r2SCAN+rVV10 gives hexagonal YCu5(0001) on fcc Cu(111) a work of separation of 3.43 J/m², a shortest distance across of 2.47 Å and a contact potential of -0.328 eV.

r2SCAN+rVV10 gives rhombohedral Ni3Se2(10-11) on tetragonal Ba3In2O6(001), lattice match 2 (remark: this method failed a lab check: work of separation) a work of separation of 0.705 J/m².

r2SCAN+rVV10 with HSE06 band edges gives a film of rhombohedral Sb2Te3(0001) on orthorhombic Ag3PS4(010) a valence offset (film less substrate) of 0.867 eV and a conduction offset (film less substrate) of -1.22 eV.

r2SCAN+rVV10 predicts that Im-3m Na(110) on P42/mnm MoO2(100), fit 2 has a work of separation of 1.49 J/m², a shortest distance across of 2.19 Å and a contact potential of -3.30 eV.

r2SCAN+rVV10 gives P4/nmm CaHBr(001) on P-3m1 Ge2Sb2Te5(0001) a work of separation of 0.227 J/m², a shortest distance across of 3.84 Å and an interface dipole of -0.0337 eV.

r2SCAN+rVV10 with HSE06 band edges gives a film of cubic AlAs(110) on anti-Ruddlesden–Popper Ca4Bi2O(001) a valence offset (film less substrate) of -1.37 eV and a conduction offset (film less substrate) of -0.316 eV.

r2SCAN+rVV10 predicts that hexagonal BaAg5(0001) on orthorhombic NiSi(001) has a work of separation of 2.35 J/m², a shortest distance across of 2.44 Å and a contact potential of -0.521 eV.

r2SCAN+rVV10 gives monolayer MoSeTe stacked on monolayer WSSe a binding energy of 17.6 meV/Å², a spacing of 3.78 Å and an interface dipole of -0.0389 eV.

r2SCAN+rVV10 gives cubic PbTe(111) on β-PbF2(111), lattice match 3 a work of separation of 0.247 J/m², a shortest distance across of 2.57 Å and an interface dipole of 0.169 eV.

r2SCAN+rVV10 gives cubic ScS(100) on trigonal CaZn2As2(0001) a shortest distance across of 2.53 Å and an interface dipole of -0.740 eV.

r2SCAN+rVV10 gives P-3m1 Ta2C(01-11) on F-43m CuBr(110) a shortest distance across of 1.93 Å and an interface dipole of 0.136 eV.

r2SCAN+rVV10 gives P41212 Ti5Si4(100) on R-3m NaTmS2(0001) (remark: this method failed a lab check: work of separation) a work of separation of 0.775 J/m².

r2SCAN+rVV10 gives fcc Ag(111) on monoclinic Lu2SiO5(11-1) a shortest distance across of 2.25 Å and an interface dipole of 1.18 eV.

r2SCAN+rVV10 gives body-centered tetragonal In(110) on cubic GaP(100) a shortest distance across of 2.53 Å and an interface dipole of -0.502 eV.

r2SCAN+rVV10 predicts that Pnna GeAsSe(001) on Pnma SrCO3(101) has a work of separation of 0.242 J/m², a shortest distance across of 3.03 Å and an interface dipole of 0.198 eV.

r2SCAN+rVV10 predicts that tetragonal AuI(001) on cubic GaAs(110) has a work of separation of 0.185 J/m², a shortest distance across of 3.56 Å and an interface dipole of -0.0558 eV.